DFT results

Calculations on the etch step (*Ge)SiH2F + HF(g) → *GeH + SiH2F2(g) (HF breaking the last Si-Ge back bond) on Ge(111):H (1 H per top Ge) (1.25 nm² surface cell) with HSE06-D3(BJ)//r2SCAN+rVV10 (remark: its k-points omit Γ, so the gap may be too wide) yield a bottom of the slab's unoccupied states relative to vacuum at the end of the step, with any evolved gas removed of -3.05 eV.
With HSE06-D3(BJ)//r2SCAN+rVV10, we obtain for the reaction O-B(OMe)2* + H2O → O-B(OH)(OMe)* + MeOH (co-reactant's ligand exchange; following O-H* + B(OMe)3 → O-B(OMe)2* + MeOH; the grafted B is bonded to one O of the surface) on OH-terminated α-cristobalite SiO2(101) with 4.9 OH nm⁻² as single silanols (1.63 nm² supercell) a position of the reacted slab's lowest empty electronic state relative to E_vac after release of any product gas of -1.47 eV.
Calculations on the reaction Si-H* + TaCl5 → Si-Cl* + TaHCl4 (ligand's swap with surface hydrogen) on Si(100)-(2×1):H (one H per dimer atom) (1.18 nm² supercell) with HSE06-D3(BJ)//r2SCAN+rVV10 (remark: its k-points omit Γ, so the gap may be too wide) yield a position of the reacted slab's lowest empty electronic state relative to E_vac after release of any product gas of -3.61 eV.